DFT results

Task: estimate the CCSD(T) with measured sublimation enthalpies and rev-vdW-DF2's formation energy of the solid result for the reaction Nb(CH3O)5(g) + 4 SiH3Cl(g) → NbSi2(s) + 2 SiCl2(g) + 5 CO(g) + 27/2 H2(g).
Answer: enthalpy change of the reaction at 298 K 8.30 eV

Q: What does r²SCAN with half a core hole give for an O atom (neighbours In at 2.11 Å (which has 4 O), In at 2.19 Å (6 O), In at 2.27 Å (6 O), In at 2.45 Å (5 O); 2.59 Å from the defect) at an O vacancy (charge +2; the missing O was bonded to 3 In; nearest metals In at 2.3 Å, In at 2.5 Å, In at 2.6 Å, In at 2.6 Å and Ga at 3.5 Å) in amorphous oxide of In and Ga in the atomic ratio 3:1 (remark: such values missed their lab check; a learned potential made the glass)?
A: The chemical shift of the O K absorption edge onset vs. the same atom with the defect absent is -0.54 eV and the shift of the intensity-weighted mean energy of the O K-edge absorption vs. the same atom with the defect absent is -0.40 eV.

Q: What does ωB97M-V/SMD//B3LYP-D4 with no outer waters give for [Co(C2H4O7P2)(H2O)3]- in aqueous media (octahedral, quintet, ligand bound by 1 alcohol O and 2 phosphoryl O, protonated at phosphoryl O; ligand, in any protonation state: 1-hydroxyethane-1,1-diphosphonate) (remark: a ligand is largely a radical, so the oxidation state is only formal)?
A: The Wiberg bond order from Co to the ligand's phosphoryl O is 0.19, the Wiberg bond order from Co to the ligand's alcohol O is 0.18, the minimum Co–water Wiberg bond order is 0.14 and the max. WBI(Co–OH2) is 0.15.

Q: What does r²SCAN+rVV10 give for BuSH adsorbed on bare RuO2(110) (adsorbed without dissociation, 0.85/nm²) (remark: the slab's magnetism is unchecked; the slab's magnetism is probably much exaggerated; at best metastable, as a reacted form is lower in r2SCAN+rVV10)?
A: The net QTAIM charge of the adsorbate is 0.30 e, the change in surface work function due to the adsorbate is -1.03 eV and the adsorbate magnetic moment, Hirshfeld spin analysis, magnitude is 0.00 μB.

Q: What does hybrid DFT (HSE06) give for SrAu2Ga2 [P4/nmm] (geometry optimized at the r²SCAN level)?
A: The G/A (ballistic) across (001) is 0.325 ×10¹⁵ S/m², the G/A (ballistic) across (100) is 0.648 ×10¹⁵ S/m², the G/A (ballistic) across (110) is 0.610 ×10¹⁵ S/m², the G/A (ballistic) across (101) is 0.624 ×10¹⁵ S/m² and the G/A (ballistic) across (111) is 0.598 ×10¹⁵ S/m².

Q: What does DD-PBE0 give for substitutional N on the O site in amorphous In-Ga-O (In:Ga = 2:1) (first shell of the O site before the defect is introduced: Ga at 1.90 Å, In at 2.03 and 2.18 Å) (remark: a learned potential made the glass; not checked against measurements, and a related check on crystals missed; one site in one model)?
A: The Ec − ε(-/+) is 0.43 eV and the ε(-/+) − Ev is 2.74 eV.

Q: What does DFT (r2SCAN) give for an O atom (bonded to 2 Ga and 1 Zn; 2.70 Å from the defect) at interstitial H (charge -1; as H on metal; nearest metals Ga at 1.6 Å, Zn at 2.0 Å, Ga at 2.6 Å, Ga at 2.9 Å and Ga at 3.0 Å) in amorphous multicomponent oxide with In, Ga and Zn cations in a mole ratio of 1:3:2 (remark: not checked against measurements; a learned potential made the glass; usually not the lowest form at this charge; without the cell's charged background, about 0.2 eV higher per unit of positive charge; with the core hole its sign may differ)?
A: The ΔEB(O 1s, initial state) with respect to the pristine-film O average is -0.05 eV and the O 1s binding energy shift in the initial-state approximation, relative to the same atom without the defect is -0.27 eV.

Q: What does rev-vdW-DF2 give for BH3 on the (0001) surface of ruthenium (remark: this method missed its lab check)?
A: The adsorption energy, with more negative values meaning stronger binding is -3.00 eV.

Q: What does PBEsol (partly with r²SCAN force constants) + T-matrix and Boltzmann transport give for In on Si's site in zinc-blende GeSi [F-43m] (ordered model, charge -1, no free-carrier scattering, 1e20 defects/cm³) (remark: the same calculation in r2SCAN missed its lab check on dopants that give free carriers; the real, disordered material conducts heat much less well)?
A: The ⟨τph-def⁻¹⟩ at 0.5 THz (mass difference only) is 0.018 ns⁻¹, the ⟨τph-def⁻¹⟩ at 1 THz (mass difference only) is 0.37 ns⁻¹, the ⟨τph-def⁻¹⟩ at 1.5 THz (mass difference only) is 3.2 ns⁻¹, the ⟨τph-def⁻¹⟩ at 2 THz (mass difference only) is 40 ns⁻¹, the ⟨τph-def⁻¹⟩ at 3 THz (mass difference only) is 28 ns⁻¹ and the ⟨τph-def⁻¹⟩ at 4 THz (mass difference only) is 22 ns⁻¹.

Task: estimate the r²SCAN+rVV10//rev-vdW-DF2 result for Mo(CO)2 adsorbed on the Mo(110) surface precovered with 11.4 × 10^14 O atoms/cm² (surface cell area 1.75 nm²) (remark: the same calculation in rev-vdW-DF2 missed its lab check on clean surfaces; the layer has a lower arrangement that the search missed; the clean surface's cell may differ in width).
Answer: shift in adsorption energy vs. the clean surface (positive if weaker) 2.04 eV

Task: estimate the hybrid DFT (HSE06) result for half-Heusler MgAuSn (remark: not checked against measurements).
Answer: ρ₀λ figure of merit in the constant-mean-free-path approximation 11.9 ×10⁻¹⁶ Ω m²

Task: estimate the ωB97X-D3(BJ) result for gaseous ReO2Cl3⁻ (doublet, anion of: trichlorodioxorhenium).
Answer: vibrational zero-point energy 0.277 eV, harmonic wavenumber of the lowest-frequency vibration 98 cm^-1 and highest harmonic frequency 1057 cm^-1

Task: estimate the rev-vdW-DF2 result for the reaction C2H5* → CH3* + CH2* on Si-terminated ZrSi2(021) (axes c < a < b) (remark: this method missed its lab check).
Answer: barrier height from the adsorbed reactant to the transition state 2.26 eV

Task: estimate the r²SCAN + transition-state theory with a kT/h prefactor result for a regular O atom near the interface of amorphous Al2O3 on amorphous InGa3Zn2O8 (5.1 Å into the amorphous Al2O3 from interface 2, total charge +1, reaction: O-H → H on another O, sought towards the channel's middle) (remark: one path at one site in one model; not checked against measurements).
Answer: log10(k_forward [s⁻¹]), ZPE included, at 125 °C 8.4, log10(k_forward [s⁻¹]), ZPE included, at 400 °C 10.5, log10 of the ZPE-corrected reverse rate constant in s⁻¹ at 125 °C -8.3 and log10 of the ZPE-corrected reverse rate constant in s⁻¹ at 400 °C 0.6

Q: What does PW6B95-D3(BJ)//ωB97X-D3(BJ) give for the reactant-side complex (gas-phase oxidative addition, Rh(CH2CHCH2)(CO) + HCl → RhH(CH2CHCH2)Cl(CO)) (multiplicity = 1) (remark: not checked against measurements)?
A: The H − H(separated reactants) at 298 K is -51.1 kJ/mol.

Q: What does DFT (r2SCAN) give for antipolar orthorhombic (Pbca) Hf0.5Zr0.5O2 with Ti on 6.25% of the cation sites (clamped to the polar phase's (111) plane at -2% biaxial strain, in its own lowest orientation, one quasi-random Hf15Zr15Ti2O64 cell) (remark: not checked against measurements)?
A: The total energy relative to the ferroelectric orthorhombic (Pca2_1) film is -19.2 meV per formula unit.

Task: estimate the DD-RSH-CAM result for a Ru-for-Si substitution (RuSi) in sinoite (disilicon dinitride oxide).
Answer: photoluminescence linewidth at 300 K for recombination of a valence-band hole with the defect in charge state -1 0.81 eV

Task: estimate the PBEsol on rescaled r²SCAN geometries result for a free-standing 1.4 nm thick (110) film of Ta [Im-3m] (6 atomic layers, 300 K, current along [1-1-1]) (remark: not checked against measurements).
Answer: ballistic conductance per unit width at E − EF = -0.2 eV 25.7 G₀/nm, ballistic conductance per unit width at E − EF = -0.1 eV 24.5 G₀/nm, ballistic conductance per unit width at E − EF = +0.1 eV 24.3 G₀/nm and ballistic conductance per unit width at E − EF = +0.2 eV 23.8 G₀/nm

Task: estimate the HSE06 on r²SCAN geometries result for a Ga atom (neighbours O at 1.83, 1.90 and 1.93 Å; nearest metal Ga at 2.73 Å; 1.97 Å from the defect) with the most spin in its sphere at an O vacancy (charge +1; the missing O was bonded to 1 Ga and 3 Zn; nearest metals Ga at 2.0 Å, Zn at 2.2 Å, Zn at 2.3 Å, Zn at 2.7 Å and Zn at 3.3 Å) in amorphous oxide of Ga and Zn in the atomic ratio 1:2 (remark: not checked against measurements; a learned potential made the glass; this method's Ga and In couplings were 30 to 70% too small in two measured radicals; the isotropic part lacks core polarization; this form is never the stable one in HSE06).
Answer: ⁶⁹Ga isotropic HFC constant 2327 MHz, gallium-69 principal hyperfine value of least magnitude 2259 MHz, ⁶⁹Ga hyperfine principal value (intermediate in magnitude) 2260 MHz and largest-magnitude ⁶⁹Ga A-tensor principal component 2462 MHz

Q: What does rev-vdW-DF2 give for cyclo[CH2CH2CH2CH2CH2CH2CH2CH2] adsorbed on Ir(111) (remark: this method missed its lab check on binding energies)?
A: The harmonic Gibbs free energy of adsorption at 10 Pa and 200 °C is 0.38 eV, the harmonic Gibbs free energy of adsorption at 10 Pa and 300 °C is 0.64 eV and the harmonic Gibbs free energy of adsorption at 10 Pa and 400 °C is 0.89 eV.

Q: What does r²SCAN+rVV10 give for interstitial Si in 2H-WSe2 [P63/mmc] (remark: the spin is unsure; a lower state may be missing)?
A: The number of unpaired electrons (q = +2) is 0.0, the number of unpaired electrons (q = 0) is 0.0, the number of unpaired electrons (q = -1) is 1, the number of unpaired electrons (q = -2) is 0.0 and the local magnetic moment on the Si atom in charge state -1, within its PAW sphere is 0.00 μB.

Q: What does dielectric-dependent range-separated hybrid r²SCAN give for Ga on S's site in free-standing monolayer 2H-MoS2 (remark: such values missed their lab check)?
A: The ε(0/+) − Ev is 0.97 eV, the Ec − ε(0/+) is 1.79 eV, the ε(+1/0) vs. vacuum is -5.69 eV, the ε(-/0) − Ev is 1.95 eV, the Ec − ε(-/0) is 0.80 eV and the ε(0/-1) vs. vacuum is -4.71 eV.

Q: What does r²SCAN+rVV10 give for a surface O atom (bonded to 2 Hf, and to C of the adsorbate; 0.8 Å below the adsorbate-free surface's top heavy atom) beside intact adsorbed CF3COOH on hydroxylated monoclinic HfO2(-111), with 2.3 terminal OH and 2.3 bridging OH per nm² (coverage 0.76 per nm²) (remark: at best metastable, as a reacted form is lower; a bond of the surface opens)?
A: The minimum bond distance r_min(O–Hf) is 2.16 Å, the length of the longest oxygen–hafnium bond is 2.19 Å and the surface–adsorbate O–C bond length is 1.42 Å.

Task: estimate the r²SCAN+rVV10 result for Ti on the Hf sublattice at the 180° domain boundary on (100) in polar orthorhombic Hf0.5Zr0.5O2 (Pca2_1, No. 29) (with the tetragonal pattern reversed and the polar layers in register, cations ordered in planes that alternate along c, charge 0, defect at (0, 0, 0) of the non-polar parent's cell, one defect per 51 Å² of wall, wall moving with oxygen crossing the cation plane) (remark: not checked against measurements).
Answer: Eb of the pristine domain wall (same wall area) 0.112 eV

Task: estimate the HISS result for an O2 molecule at an interstitial site in amorphous InGaZnO with an In:Ga:Zn ratio of 2:1:3 (at a site beside a void where it rests at charge 0 as a triplet O2 molecule, with O bonded to Zn at 2.32 Å, and O bonded to Zn at 2.35 Å) (remark: a learned potential made the glass; not checked against measurements, and a related check on crystals missed; one site in one model; includes a lasting rearrangement of the glass).
Answer: Ec − ε(2-/0) 1.36 eV and Ec − ε(-/0) 1.42 eV

Task: estimate the PBEsol on rescaled r²SCAN geometries result for interstitial H in Re [P63/mmc] (under 1 bar of H2, if no compound forms).
Answer: base-10 logarithm of the solid solubility of hydrogen at 100 °C in atoms per matrix atom -2.6, base-10 logarithm of the solid solubility of hydrogen at 400 °C in atoms per matrix atom -2.9 and base-10 logarithm of the solid solubility of hydrogen at 800 °C in atoms per matrix atom -3.1

Q: What does B2GP-PLYP-D3(BJ)//ωB97X-D3(BJ) give for the gas-phase dissociation HNMe2 → CH2NHMe + H (parent molecule: dimethylamine) (remark: not checked against measurements)?
A: The bond dissociation energy at 0 K is 3.80 eV.

Task: estimate the rev-vdW-DF2//r²SCAN+rVV10 result for the reaction SiHCl3(g) + H* → SiHCl2* + HCl(g) (exchange with a surface group; the two bonds swap partners) at a surface Ge atom on H-covered Ge(111) (1.25 nm² cell) (remark: not checked against measurements).
Answer: activation barrier relative to the adsorbed state 1.86 eV, ΔE‡ measured from the infinitely separated reactants 1.62 eV, energy barrier of the reverse surface reaction, from adsorbed products 1.41 eV and overall reaction barrier, maximum energy rise from any state to a subsequent state, including product desorption 1.86 eV

Task: estimate the DFT (LDA) result for wurtzite-type GaN with Sc substituting 25% of the cations in c-axis-oriented columns (Ga36Sc12N48 supercell, zero stress, monodomain) (remark: not checked against measurements).
Answer: elastic stiffness constant C11 304 GPa, elastic stiffness constant C12 147 GPa, elastic stiffness constant C13 123 GPa, elastic stiffness constant C33 287 GPa and elastic stiffness constant C44 79 GPa

Q: What does PBE0-D3(BJ)//ωB97X-D3(BJ) give for the electron-induced ion-pair dissociation of gaseous MnI(CO)5 into CO⁺ and MnI(CO)4⁻ (remark: not checked against measurements)?
A: The thermochemical threshold at 0 K is 12.76 eV.

Q: What does DFT (r2SCAN) give for interfacial Al at coincident Mo(110)/TiN(001) (one solute atom per 0.84 nm², with TiN strained -1.9% and -4.1% to fit a 12:10 surface-cell match at 26.2° rotation) (remark: not checked against measurements; an idealized interface, with no sites tried inside the TiN)?
A: The segregation energy at the most stable site, relative to a substitutional site in bulk Mo (negative = favorable segregation) is -0.03 eV.

Task: estimate the DFT (r2SCAN) result for a substrate-free layer, 1.43 nm thick, parallel to the (0001) plane of MoP (molybdenum phosphide) [P-6m2] (9-atomic-layer slab, Mo termination on both surfaces, 300 K, current ∥ [11-20]) (remark: not checked against measurements).
Answer: ballistic conductance per unit width at E − EF = -0.2 eV 12.9 G₀/nm, ballistic conductance per unit width at E − EF = -0.1 eV 11.0 G₀/nm, ballistic conductance per unit width at E − EF = +0.1 eV 9.11 G₀/nm and ballistic conductance per unit width at E − EF = +0.2 eV 10.1 G₀/nm